We ran r2SCAN ΔSCF on the nearest metal to an H on metal at an O vacancy holding two H (charge +2) in amorphous Ga-Zn oxide (Ga:Zn = 1:1) (remark: not checked against measurements; a learned potential made the glass; some sites include a lasting rearrangement of the glass) and found that its 1σ spread of the Ga 2p core-level binding-energy shift over 7 sites where that atom is Ga is 0.19 eV. We ran LAK ΔSCF on r2SCAN geometries on the nearest metal to an H on metal at an O vacancy holding one H (charge +1) in amorphous oxide with a metal composition of In:Ga:Zn = 1:3:6 (remark: not checked against measurements; a learned potential made the glass; some sites include a lasting rearrangement of the glass) and found that its 1σ spread of the Ga 2p core-level binding-energy shift over 13 sites where that atom is Ga is 0.26 eV and its 1σ spread of the Zn 2p core-level binding-energy shift over 9 sites where that atom is Zn is 0.19 eV. We ran r2SCAN ΔSCF on a metal with a share of the trapped electrons at an O vacancy holding one H (charge -1; with two electrons trapped on metals) in amorphous oxide with a metal composition of In:Ga:Zn = 1:3:2 (remark: not checked against measurements; a learned potential made the glass; some sites may ionize in a larger cell; some sites aren't minima in HSE06; some sites include a lasting rearrangement of the glass; most sites are probably less stable than at charge +1) and found that its 1σ spread of the Ga 2p core-level binding-energy shift over 22 sites where that atom is Ga is 0.30 eV. When the metal atom (of those within 4 Å) whose 1s level changes most at interstitial H (charge +1) in amorphous In-Ga-Zn oxide (In:Ga:Zn = 3:2:1) is calculated with HSE06 ΔSCF on r2SCAN geometries (remark: not checked against measurements; a learned potential made the glass; some sites include a lasting rearrangement of the glass), the 1σ spread of the Ga 2p core-level binding-energy shift over 16 sites where that atom is Ga is 0.26 eV, the 1σ spread of the In 3d core-level binding-energy shift over 12 sites where that atom is In is 0.27 eV and the 1σ spread of the Zn 2p core-level binding-energy shift over 4 sites where that atom is Zn is 0.21 eV.